- AuCu3S2 [P1]: r²SCAN CBM effective mass 0.44 m₀
- AgCl3 [R-3m]: r²SCAN+rVV10 CBM effective mass 0.47 m₀